Formula  Case  Method  Remark  Electron-impact TICS at 12 eV [Å²]  Electron-impact TICS at 15 eV [Å²]  Electron-impact TICS at 20 eV [Å²]  Electron-impact TICS at 30 eV [Å²]  Electron-impact TICS at 50 eV [Å²]  Electron-impact TICS at 70 eV [Å²]
gaseous GeMe2(OMe)2  name: dimethoxydimethylgermane  binary-encounter-Bethe (BEB) theory on G0W0 levels//ωB97X-D3(BJ)  not checked against measurements  0.501  2.04  6.32  12.6  18.0  19.3
gaseous AsH2(OH)  name: hydroxyarsine  binary-encounter-Bethe (BEB) theory on G0W0 levels//ωB97X-D3(BJ)  not checked against measurements  0.272  1.11  2.62  4.75  6.37  6.67
gaseous SiCl2(OH)2  name: dichlorodihydroxysilane  binary-encounter-Bethe (BEB) theory on G0W0 levels//ωB97X-D3(BJ)  not checked against measurements  0.00583  1.09  3.85  8.01  11.7  12.6
gaseous AlCl3(SMe2)  name: trichloro(dimethyl sulfide)aluminium  binary-encounter-Bethe (BEB) theory on G0W0 levels//ωB97X-D3(BJ)  not checked against measurements  0.356  3.17  8.67  16.2  21.8  22.6
gaseous BMe3(OH2)  name: aquatrimethylboron  binary-encounter-Bethe (BEB) theory on G0W0 levels//ωB97X-D3(BJ)  not checked against measurements  0.353  1.82  5.23  10.1  14.0  14.8
gaseous CdH2  name: cadmium dihydride  binary-encounter-Bethe (BEB) theory on G0W0 levels//ωB97X-D3(BJ)  not checked against measurements  0.312  1.12  2.26  4.00  5.29  5.55
gaseous CrO2Br  name: bromodioxochromium  binary-encounter-Bethe (BEB) theory on G0W0 levels//ωB97X-D3(BJ)  not checked against measurements  0.0973  1.16  3.41  6.42  9.12  9.89
gaseous SiH(OMe)3  name: trimethoxysilane  binary-encounter-Bethe (BEB) theory on G0W0 levels//ωB97X-D3(BJ)  not checked against measurements  0.213  1.53  5.01  10.6  15.7  17.0